First-principles data

When Ag impurity at the Σ5 (210)[001] symmetric tilt grain boundary in face-centered cubic Ir (on an Ir site at a distance of 1.8 Å from the grain boundary plane, 1 solute atom per 0.83 nm² of boundary) is calculated with DFT-r2SCAN (remark: this method missed its lab check), the solute binding energy relative to a substitutional site in bulk Ir, negative if bound is -0.54 eV.